{"formula": "diamond (C)", "case": "substitutional In atom (In_C), charge 0, spin 1/2, about C3v symmetry, nucleus: C with 3 C at 1.49 Å and 1 In at 1.95 Å, with the most spin", "xc": "HSE06", "isotropic ¹³C hyperfine coupling constant [MHz]": 61.8, "dipolar part of the ¹³C hyperfine interaction, (A∥ − A_iso)/2 [MHz]": 53.4, "spin density integrated over the atom's Voronoi cell [electrons]": 0.434, "site-projected net spin of s character (PAW sphere) [electrons]": 0.018, "l = 1 component of the spin population in the atom's PAW sphere [electrons]": 0.289}
{"formula": "4H-SiC", "sg": "P6₃mc", "case": "Mo at the Si position (Mo_Si), 4H polytype, charge 0, spin 1, on the quasi-cubic site of Si, about C3v symmetry, nucleus: C with 3 Si at 1.86 to 1.87 Å and 1 Mo at 2.02 Å, 2.02 Å from the atom with the most spin, mean of 3 alike", "xc": "DD-PBE0 on HSE06 geometries", "isotropic ¹³C hyperfine coupling constant [MHz]": -11.5, "dipolar part of the ¹³C hyperfine interaction, (A∥ − A_iso)/2 [MHz]": 0.61, "spin density integrated over the atom's Voronoi cell [electrons]": 0.037}